With PBEsol, we obtain for Ge₂Te₂Se (Cmc2₁, #36) a formation energy per atom of -0.1 eV atom⁻¹.
With PET-MAD-S 1.6 (machine-learned potential), we obtain for ordered Mg₀.₈Hg₀.₂Te (R-3m, #166) a formation energy per atom of -0.8 eV atom⁻¹.
Calculations on IrSi₂ (Fm-3m, #225) with RPA@r²SCAN yield a formation energy per atom of -0.4 eV atom⁻¹.
With SevenNet-0 (machine-learned potential), we obtain for ordered GeS₀.₂₅Te₀.₇₅ (R3m, #160) a formation energy per atom of -0.1 eV atom⁻¹.
Calculations on Ba₂FeCoO₆ (Fm-3m, #225) with LDA (remark: doubtful: it includes the strain energy of another functional's geometry) yield a formation energy per atom of -2.3 eV atom⁻¹.
Calculations on LuNiGa2 (Cmcm) with PBEsol yield a formation energy per atom of -0.7 eV atom⁻¹.
With MACE-MPA-0 (machine-learned potential), we obtain for Ni₉AlSn₂ (P4/mmm, #123) a formation energy per atom of -0.3 eV atom⁻¹.
Calculations on C2CuN2Se2 (C2/m) with PET-OMat-S (machine-learned potential) (remark: doubtful: it includes the strain energy of another functional's geometry) yield a formation energy per atom of 0.4 eV atom⁻¹.
With r²SCAN+rVV10, we obtain for FeCo₃Ni (P2₁/m, #11) (remark: doubtful: it includes the strain energy of another functional's geometry) a formation energy per atom of 0.0 eV atom⁻¹.
With PBEsol, we obtain for Ti₃Ni₃GeSi₂ (Imm2, #44) a formation energy per atom of -0.8 eV atom⁻¹.
Calculations on Ag₄CuAuTa₂Te₈ (I-4m2, #119) with r²SCAN yield a formation energy per atom of -0.3 eV atom⁻¹.
Calculations on Ta₇Co (Im-3m, #229) with PET-OMat-S (machine-learned potential) yield a formation energy per atom of 0.0 eV atom⁻¹.